Calculated properties

- Sc-Ti-Zn compound Sc3Ti2Zn3 (No. 71): DFT (r2SCAN) nearest neighbours (Ti–Zn) 2.73 Å, nearest neighbours (Sc–Zn) 2.84 Å
- Ga-Bi compound GaBi2 (No. 191): r2SCAN+rVV10 states at the Fermi level per eV per atom of its element (Ga 4s) 0.057, states at the Fermi level per eV per atom of its element (Ga 4p) 0.39, states at the Fermi level per eV per atom of its element (Bi 6s) 0.046, states at the Fermi level per eV per atom of its element (Bi 6p) 0.41
- Pt2AuZn5 (I4/mmm): DFT (r2SCAN) mean Bader basin volume (Pt) 19.4 Å³, mean Bader basin volume (Au) 20.4 Å³, mean Bader basin volume (Zn) 11.6 Å³
- Sc-Mg-Hf compound Sc12Mg3Hf (No. 123): DFT (r2SCAN) states at the Fermi level 0.94 per eV per atom
- copper scandium tin telluride CuScSnTe3 (No. 11): r2SCAN with spin–orbit coupling valence spin splitting 0.00 meV, valence spin splitting coefficient α 0.00 eV Å, conduction spin splitting 0.00 meV, conduction spin splitting coefficient α 0.00 eV Å
- silver bismuth sulfide Ag2BiS3 (No. 2): DFT (r2SCAN) elastic constant (C45) 1.0 GPa, elastic constant (C46) -1.2 GPa, elastic constant (C56) 1.1 GPa
- Ba-Ag-Ga-Al compound Ba2Ag3Ga4Al (No. 115): DFT (r2SCAN) interband ε2 (3 eV) 9.3, interband ε2 (5 eV) 5.1
- BaIrSi (P4/nmm): r2SCAN+rVV10 shear modulus 25.1 GPa, Young's modulus 61.8 GPa, Poisson ratio 0.23, density 7.18 g/cm³, hydrostatic bulk modulus 26.1 GPa, universal anisotropy index 7.0
- Co3NbO8 (Cc): r2SCAN+U elastic constant (C11) 263 GPa, elastic constant (C12) 101 GPa, elastic constant (C13) 90.8 GPa, elastic constant (C22) 261 GPa, elastic constant (C23) 85.8 GPa, elastic constant (C33) 207 GPa
- Ag2HgGeS4 (No. 121): GW (G0W0 from r2SCAN) quasiparticle weight at valence top 0.74, quasiparticle weight at conduction bottom 0.78
- Hf2NiRh5 (Pbam): DFT (r2SCAN) mean Bader charge (Hf) 1.76 e, mean Bader charge (Ni) -0.24 e, mean Bader charge (Rh) -0.66 e
- manganese tin fluoride MnSnF6 (No. 149): r2SCAN+U distance to the next valence band of its spin 0.02 eV